clean Mo(100) surface after addition of 7.6 F/nm², recoil ejection of MoF from the surface, whole MoF group kicked away from the surface along its normal, ligands shared with neighbours included, 8 Mo-Mo and 1 F-Mo surface bonds, Mo 1.60 Å below the topmost atom, 0.79 nm² slab cell at 0 K, single trajectory, 7.767 eV recoil
functional: r2SCAN molecular dynamics
restoring force on the MoF group at t = 174.03 fs: 0.51 eV/Å
restoring force on the MoF group at t = 219.8 fs: 0.20 eV/Å